crystal	space group	system	functional	50% thermal conductivity accumulation frequency at 100 nm grain size [cm^-1]	90% thermal conductivity accumulation frequency at 100 nm grain size [cm^-1]
orthorhombic O7RuY3	C2221, #20	for T = 300 K	r2SCAN meta-GGA	112	361
orthorhombic F5GaMg	P212121, #19	for T = 600 K	r2SCAN meta-GGA	66	189
orthorhombic In2Te3	Imm2, #44	for T = 600 K	r2SCAN+rVV10	34	63
TlPd3O4	Fm-3m	at 600 K	r2SCAN meta-GGA	106	406
trigonal F6Na2Ti	P321, #150	for T = 300 K	r2SCAN meta-GGA	37	223
hexagonal BaHfO9Si3	P-6c2, #188	for T = 600 K	r2SCAN meta-GGA	62	415
Mn2PtSe6	C2/m	at 600 K	r2SCAN+rVV10	61	110
orthorhombic MnO4S	Pmn21, #31	for T = 600 K	r2SCAN+U	71	217
monoclinic FLa2NSe	C2/m, #12	for T = 300 K	r2SCAN meta-GGA	62	189
α-O4TeV	P21/c, #14	for T = 300 K	r2SCAN+U+rVV10	70	316
monoclinic BaFe2O14P4	C2/c, #15	for T = 300 K	r2SCAN+U	73	270
monoclinic GeO3Sn	C2/c, #15	for T = 300 K	r2SCAN meta-GGA	63	306
tetragonal BaFS2Sc	P4/mmm, #123	for T = 300 K	r2SCAN meta-GGA	170	294
monoclinic B8O	Pm, #6	for T = 600 K	r2SCAN meta-GGA	217	463
monoclinic BrCLaN2	P21/m, #11	for T = 600 K	r2SCAN meta-GGA	68	152
monoclinic B2Ba3S6	C2/c, #15	for T = 600 K	r2SCAN+rVV10	44	97
Hf2TiNi2Pd2As4	Pm	at 600 K	r2SCAN meta-GGA	53	96
orthorhombic S3VY	Pnma, #62	for T = 600 K	r2SCAN meta-GGA	68	204
spinel Fe2MnO4	-	for T = 300 K	r2SCAN+U	95	248
YOCl	R-3m	at 300 K	r2SCAN+rVV10	98	179
triclinic Ca2Ge2O10TiZr	P-1, #2	for T = 600 K	r2SCAN meta-GGA	101	539
hexagonal F2OSeTb2	P63/m, #176	for T = 300 K	r2SCAN meta-GGA	68	148
BaGe(BO3)2	R-3	at 300 K	r2SCAN meta-GGA	86	267
β-GeS2	P21/c, #14	for T = 300 K	r2SCAN+rVV10	44	199